r²SCAN run on Ba₄SrAu₃ (Cc) finished: electrons per atom (filled shells, Ba 5p) = 6.0, band centre from the Fermi level (filled shells, Ba 5p) = -14.49 eV, electrons per atom (filled shells, Au 5d) = 9.9, band centre from the Fermi level (filled shells, Au 5d) = -4.80 eV
r²SCAN run on ScZr₂P₃ (Pnma) finished: mean Bader charge (Sc) = 1.66 e, mean Bader charge (Zr) = 1.79 e, mean Bader charge (P) = -1.74 e